Simulation summary

tetragonal Zr2RuPtSb2 (space group I-42d, #122) by r2SCAN => vibrational free energy at 50 K 29 meV atom⁻¹, vibrational free energy at 100 K 26 meV atom⁻¹, vibrational free energy at 200 K 7 meV atom⁻¹, vibrational free energy at 298 K -22 meV atom⁻¹, vibrational free energy at 600 K -157 meV atom⁻¹, vibrational free energy at 1000 K -395 meV atom⁻¹
orthorhombic cadmium selenite (CdSeO3) (space group Pnma, #62) by r2SCAN => vibrational free energy at 50 K 60 meV atom⁻¹, vibrational free energy at 100 K 57 meV atom⁻¹, vibrational free energy at 200 K 45 meV atom⁻¹, vibrational free energy at 298 K 24 meV atom⁻¹, vibrational free energy at 600 K -77 meV atom⁻¹, vibrational free energy at 1000 K -266 meV atom⁻¹